Simulation summary

Within WC, K2S (space group Fm-3m) (+3% uniaxial strain along [111]) is found to have an energy relative to the unstrained cell of 1.641 meV/atom and a uniaxial stress, positive in tension of 0.671 GPa.

Pt2CuZn5 (space group I4/mmm) was studied in MACE-MPA-0 (machine-learned potential), where its lowest optical phonon at the zone centre (negative if imaginary) equals 63.24 cm⁻¹.

GaAsS₄ (space group I4̄) (at the lattice parameters of InAsS₄) was studied in r²SCAN+D4, where its static dielectric constant equals 8.

Within r²SCAN+rVV10, ordered Sc₀.₅In₀.₅N (space group P2/m) is found to have a theoretical band gap of 2.0 eV.

Within r2SCAN meta-GGA, KNaTe (space group P6̄2m) is found to have a formation energy of -1.2 eV per atom.

ScZr₂Al (space group P4/mmm) was studied in r2SCAN meta-GGA, where its bulk modulus equals 87 GPa.

CsBaBr₃ (space group R3̄c) was studied in r2SCAN meta-GGA, where its highest zone-centre vibration of the computed cell equals 142.9 cm⁻¹.

Within HSE06 hybrid DFT, pyrochlore Lu₂Hf₂O₇ (space group Fd3̄m) is found to have a theoretical band gap of 4.2 eV.